Crystal, Space group, measured, Method, Result
ordered MgSe0.75S0.25, #65, -, r2SCAN+rVV10, ρ 3.90 g/cm³; signed distance to the hull of all other phases (positive above) 12 meV/atom; atomisation energy per atom 3.82 eV per atom
Mg15V2O18 (magnesium vanadium oxide), #12, -, r2SCAN+U, ρ 3.75 g/cm³; signed distance to the hull of all other phases (positive above) 30 meV/atom
Lu2C3N6, #12, -, r²SCAN, ρ 5.89 g/cm³; signed distance to the hull of all other phases (positive above) 17 meV/atom; atomisation energy per atom 6.37 eV per atom
YBiB2O6, #148, -, r²SCAN, ρ 5.54 g/cm³; signed distance to the hull of all other phases (positive above) 23 meV/atom; atomisation energy per atom 6.24 eV per atom
Ra2P (radium phosphide), #164, -, r2SCAN+D4, ρ 4.87 g/cm³
YbB4, P4/mbm, "density 7.24 g/cm³ (tetragonal, theoretical (X-ray) density)", r²SCAN, ρ 7.15 g/cm³; signed distance to the hull of all other phases (positive above) -73 meV/atom; atomisation energy per atom 5.94 eV per atom; N(EF) 0.47 per eV per atom
Y2AlCr2F15, R-3, -, r²SCAN, ρ 3.61 g/cm³; signed distance to the hull of all other phases (positive above) 39 meV/atom; atomisation energy per atom 5.37 eV per atom
Be3Sc2Si6O18, P6/mcc, density 2.8 g/cm³ (bazzite), PBEsol, ρ 2.61 g/cm³; signed distance to the hull of all other phases (positive above) 4 meV/atom